Simulation summary

TiOsRuSi (space group F-43m, No. 216) by PBEsol+DMFT => largest persistent d-electron local moment in the paramagnet 0.018 μB, max. d-shell μ_inst 1.492 μB
YCo4Al (space group P-6m2, No. 187) by PBEsol+DMFT => largest persistent d-electron local moment in the paramagnet 0.639 μB, max. d-shell μ_inst 1.574 μB
Nb2ZnAl3 (space group P6_3/mmc, No. 194) by PBEsol+DMFT => largest persistent d-electron local moment in the paramagnet 0.106 μB, max. d-shell μ_inst 1.744 μB, mass enhancement m*/m 1.095
La2RuCo3 (space group P6_3/mmc, No. 194) by PBEsol+DMFT => largest persistent d-electron local moment in the paramagnet 0.327 μB, max. d-shell μ_inst 1.525 μB, mass enhancement m*/m 1.538
LaCrOSe2(010) (space group C2/m, No. 12), 3.9-Å-thick slab by PBEsol+DMFT => largest persistent d-electron local moment in the paramagnet 3.772 μB, max. d-shell μ_inst 3.879 μB
CrPdAs(001) (space group Pnma, No. 62), 7.5-Å-thick slab by PBEsol+DMFT => largest persistent d-electron local moment in the paramagnet 3.987 μB, max. d-shell μ_inst 4.133 μB
Ta4MoS10 (space group R3m, No. 160) by PBEsol+DMFT => largest persistent d-electron local moment in the paramagnet 0.000 μB, max. d-shell μ_inst 1.747 μB
Hf2Ta2CN3 (space group P-3m1, No. 164), Nb(Ta) center, sublattice concentration 1/8 by PBEsol+DMFT => largest persistent d-electron local moment in the paramagnet 0.102 μB, max. d-shell μ_inst 1.627 μB